Simulation summary

Task: estimate the transition-state theory on rev-vdW-DF2//r2SCAN+rVV10 result for the reaction O-H* + RuCp2 → O-Ru(C5H5)* + CpH (RuCp2 = bis(cyclopentadienyl)ruthenium) at a full inhibitor layer of butylphosphonic acid (bound by BuPO3H2 + OH* → PC4H10O3* + H2O; 0.7 per nm²) on methyl-terminated amorphous SiO2 with residual OH (2.8 Si-CH3 and 1.4 OH per nm²), a model of SiOCH (1.45 nm² supercell, gas pressure 10 Pa) (remark: not checked against measurements; one patch of a glass that a learned potential made; the slab may have a lower form; with estimated vibrations).
Answer: log10 of the net turnover frequency in s⁻¹ at 150 °C, neglecting competing reactions -25.6, log10 of the net turnover frequency in s⁻¹ at 250 °C, neglecting competing reactions -19.8 and log10 of the net turnover frequency in s⁻¹ at 350 °C, neglecting competing reactions -15.9

Q: What does transition-state theory on optB88-vdW//r2SCAN+rVV10 give for the reaction N-H* + Ru(tmm)(CO)3 → N-Ru(CO)3(tmm·H)* (Ru(tmm)(CO)3 = tricarbonyl(trimethylenemethane)ruthenium) at a full inhibitor layer of dichlorodimethylsilane (bound by SiMe2Cl2 + H* → SiC2H6Cl* + HCl; 2.6 per nm²) on a-Si3N4 with an areal density of 4.3 per nm² for NH2 and 4.3 per nm² for NH (1.16 nm² supercell, gas pressure 10 Pa) (remark: not checked against measurements; from a constrained structure, not a true saddle; its edge-sharing tetrahedra may be unusually reactive; one patch of a glass that a learned potential made; the product can fall back, so it assumes a further step that takes 1 s; the slab has a lower form; with estimated vibrations)?
A: The log10 of the net turnover frequency in s⁻¹ at 150 °C, neglecting competing reactions is -36.2, the log10 of the net turnover frequency in s⁻¹ at 250 °C, neglecting competing reactions is -31.9 and the log10 of the net turnover frequency in s⁻¹ at 350 °C, neglecting competing reactions is -28.9.

Task: estimate the transition-state theory on r2SCAN+rVV10 result for the reaction CoCp(CO)2 → Co(C5H5)(CO)* + CO* (CoCp(CO)2 = dicarbonyl(cyclopentadienyl)cobalt) at a full inhibitor layer of (dimethylamino)trimethylsilane (bound by SiMe3(NMe2) → SiC5H14N* + ½ H2; 1.9 per nm²), less one molecule per cell, on clean ruthenium (0001) surface (1.57 nm² supercell, gas pressure 10 Pa) (remark: not checked against measurements; with estimated vibrations).
Answer: log10 of the net turnover frequency in s⁻¹ at 150 °C, neglecting competing reactions 4.3, log10 of the net turnover frequency in s⁻¹ at 250 °C, neglecting competing reactions 4.2 and log10 of the net turnover frequency in s⁻¹ at 350 °C, neglecting competing reactions 4.2

Task: estimate the transition-state theory on rev-vdW-DF2//r2SCAN+rVV10 result for the reaction O-H* + MoCl5 → O-MoCl4* + HCl at a full inhibitor layer of (dimethylamino)dimethyl(octyl)silane (bound by SiMe2(nOct)(NMe2) + H* → SiC10H23* + C2H7N; 2.7 per nm²), less one molecule per cell, on amorphous Al2O3 with 7.2 OH/nm² (1.11 nm² supercell, gas pressure 10 Pa) (remark: not checked against measurements; energies may be too low, as the slab itself rearranged; one patch of a glass that a learned potential made; the slab has a lower form; with estimated vibrations).
Answer: log10 of the net turnover frequency in s⁻¹ at 250 °C, neglecting competing reactions -3.1, log10 of the net turnover frequency in s⁻¹ at 400 °C, neglecting competing reactions -2.8 and log10 of the net turnover frequency in s⁻¹ at 550 °C, neglecting competing reactions -2.6